We ran LAK ΔSCF on r2SCAN geometries on a Zn atom (neighbours O at 1.97, 1.99, 2.01, 2.09 and 2.30 Å; nearest metal Ga at 2.95 Å; 2.18 Å from the defect) at interstitial H (charge +1; as a hydroxyl; nearest metals Zn at 2.2 Å, Zn at 2.4 Å, Zn at 2.7 Å, In at 2.7 Å and In at 2.9 Å) in amorphous InGaZnO4 (remark: not checked against measurements; a learned potential made the glass; without the cell's charged background, about 0.2 eV higher per unit of positive charge) and found that its core-level Zn 2p binding-energy shift (relative to its element's mean in the defect-free film) is 0.13 eV.